DFT results

r²SCAN with the gap of HSE06, with independent particles gives Sr$_{2}$BiTaO$_{6}$ (C2/m) a largest principal refractive index at 450 nm of 2.34. r2SCAN meta-GGA predicts that Zn4OTe3 (P-43m) has a crystallographic density D$_{x}$ of 5.85 g cm⁻³, an energy above the convex hull of competing phases of 216 meV/atom and an E$_{coh}$ of 2.56 eV per atom.